First-principles data

Q: What does r2SCAN meta-GGA give for La-doped orthorhombic Pbcn HfO2 with 6.25% of cation sites doped and charge-compensating O vacancies on 1.56% of O sites (clamped to the polar phase's (111) plane at +2% biaxial strain, in its own lowest orientation, one quasi-random Hf30La2O63 cell) (remark: not checked against measurements)?
A: The energy referenced to the polar Pca21 film is 21.1 meV per formula unit.

Q: What does DFT-LDA give for P42/nmc tetragonal HfO2, Sc on 6.25% of cation sites, compensating O vacancies on 1.56% of O sites (clamped to the polar phase's (111) plane at -1% biaxial strain, in its own lowest orientation, one quasi-random Hf30Sc2O63 cell) (remark: the same calculation in r2SCAN+rVV10 missed its lab check; the tetragonal cell is distorted, and is tetragonal only on average)?
A: The energy referenced to the polar Pca21 film is 31.9 meV per formula unit.